Computed values

compound & case & functional & remark & spontaneous polarization (half the charge switched along c) [μC/cm²] \\
\hline
wurtzite AlN with 16.7% Y on the cation sublattice, the Y atoms occupying only every other basal plane & σ = 0, Al40Y8N48 cell, uniform +P → layered hexagonal → −P switching & PBEsol & - & 120.3 \\
Hf0.5Zr0.5O2 in the polar orthorhombic Pca2_1 phase & (101) layer under equibiaxial strain of +2%, one Hf16Zr16O64 special quasi-random cell, domain-wall-free switching with interchange of spacer and polar sublayers & r2SCAN & not checked against measurements & 45.7 \\